Computed values

| Compound | Symmetry | Theory | Lattice constant a [Å] | Lattice constant c [Å] |
|---|---|---|---|---|
| Sn2Ge2STe3 | R3m | DFT (r2SCAN) | 4.233 | 44.37 |